Computed values

With a mean-field microkinetic model on optB88-vdW//rev-vdW-DF2 (worse than guessing on published processes), we obtain for thermal atomic layer deposition of CoAl from sequential pulses of Co(acac)3 and Al(C2H5)3 on the Al/Co-terminated CoAl(110) surface (doses: 10 Pa for 2 s then 100 Pa for 10 s, with 5 s purges, acac: acetylacetonate) (remark: this model missed its lab check; the model has no sink for the precursor's carbon, so any that stays limits growth; no growth of CoAl, with solid Al2O3 favoured; that may be false, as this functional puts deposition too far uphill; the co-reactant alone keeps depositing its own metal; not yet steady) a net growth per cycle (GPC) of Al at 300 °C of 0.094 atoms/nm² and a net growth per cycle (GPC) of Co at 300 °C of 0.00 atoms/nm². Calculations on thermal ALD of RhAl on Al/Rh-terminated RhAl(110) from Rh(Me-amd)(CO)2, then Al(CH3)3 (doses: 10 Pa for 2 s then 100 Pa for 10 s, with 5 s purges, Me-amd: N,N'-dimethylacetamidinate) with a mean-field microkinetic model on r2SCAN+rVV10//rev-vdW-DF2 (worse than guessing on published processes) (remark: this model missed its lab check; growth from the precursor alone may be false; the precursor already loosens a ligand as it lands; the model has no sink for the precursor's carbon, so any that stays limits growth; unlimited, CVD-like growth from an endless supply of gas, off the film's composition, with solid C favoured) yield a net growth per cycle (GPC) of Al at 100 °C of 0.00 atoms/nm², a net growth per cycle (GPC) of Rh at 100 °C of 0.84 atoms/nm², a net growth per cycle (GPC) of Al at 200 °C of 0.0091 atoms/nm², a net growth per cycle (GPC) of Rh at 200 °C of 360 atoms/nm², a net growth per cycle (GPC) of Al at 300 °C of 1.1 atoms/nm² and a net growth per cycle (GPC) of Rh at 300 °C of 38000 atoms/nm². With a mean-field microkinetic model on RPBE//rev-vdW-DF2 (worse than guessing on published processes), we obtain for thermal ALD of TiAl on Al-terminated γ-TiAl(110) from TiCpCl3, then Al(CH3)3 (doses: 10 Pa for 2 s then 100 Pa for 10 s, with 5 s purges) (remark: this model missed its lab check; the model has no sink for the precursor's carbon, so any that stays limits growth; no growth of TiAl, with solid TiC favoured; that may be false, as this functional puts deposition too far uphill) a net growth per cycle (GPC) of Al at 100 °C of 0.00 atoms/nm² and a net growth per cycle (GPC) of Ti at 100 °C of 0.00 atoms/nm². With a mean-field microkinetic model on optB88-vdW//rev-vdW-DF2 (worse than guessing on published processes), we obtain for thermal ALD of Al3Ti on Al-terminated Al3Ti(110) from TiI4, then AlH3(N(CH3)3) (doses: 10 Pa for 2 s then 100 Pa for 10 s, with 5 s purges) (remark: this model missed its lab check; some by-products' volatility is assumed; saturation is unsure, as dense layers rebuild the surface; the cycles deposit an excess of the co-reactant's metal, off the film's composition; the amount may depend on the film's assumed reach; the co-reactant alone keeps depositing its own metal; the outcome rests on a by-product's vapour pressure, which is very unsure) a net growth per cycle (GPC) of Al at 200 °C of 1.3e+07 atoms/nm² and a net growth per cycle (GPC) of Ti at 200 °C of 8.1 atoms/nm². Calculations on thermal ALD of RuAl on Al-terminated RuAl(100) from Ru(Me-amd)2(CO)2, then AlH3(N(CH3)3) (doses: 10 Pa for 2 s then 100 Pa for 10 s, with 5 s purges, Me-amd: N,N'-dimethylacetamidinate) with a mean-field microkinetic model on RPBE//rev-vdW-DF2 (worse than guessing on published processes) (remark: this model missed its lab check; depends on steps whose barriers are unknown; growth from the precursor alone may be false; the precursor already loosens a ligand as it lands; the model has no sink for the precursor's carbon, so any that stays limits growth; some by-products' volatility is assumed; no growth of RuAl; that may be false, as this functional puts deposition too far uphill; not yet steady) yield a net growth per cycle (GPC) of Al at 100 °C of 0.00 atoms/nm² and a net growth per cycle (GPC) of Ru at 100 °C of 0.00 atoms/nm². Calculations on thermal ALD of NiAl on Al/Ni-terminated NiAl(110) from Ni(acac)2, then Al(CH3CH(CH2)CH3)3 (doses: 10 Pa for 2 s then 100 Pa for 10 s, with 5 s purges, acac: acetylacetonate) with a mean-field microkinetic model on optB88-vdW//rev-vdW-DF2 (worse than guessing on published processes) (remark: this model missed its lab check; the model has no sink for the precursor's carbon, so any that stays limits growth; self-limited growth, off the film's composition, with solid C favoured; not yet steady) yield a net growth per cycle (GPC) of Al at 100 °C of 0.00 atoms/nm² and a net growth per cycle (GPC) of Ni at 100 °C of 0.55 atoms/nm². With a mean-field microkinetic model on RPBE//rev-vdW-DF2 (worse than guessing on published processes), we obtain for thermal ALD of CuAl2 on Al-terminated θ-CuAl2(001) from Cu(hfac)(vtms), then Al(C2H5)3 (doses: 10 Pa for 2 s then 100 Pa for 10 s, with 5 s purges, hfac: hexafluoroacetylacetonate, vtms: vinyltrimethylsilane, SiC5H12) (remark: this model missed its lab check; the model has no sink for the precursor's carbon, so any that stays limits growth; saturation is unsure, as dense layers rebuild the surface; no growth of CuAl2, with solid C favoured; that may be false, as this functional puts deposition too far uphill) a net growth per cycle (GPC) of Al at 300 °C of 0.00 atoms/nm² and a net growth per cycle (GPC) of Cu at 300 °C of 0.00 atoms/nm².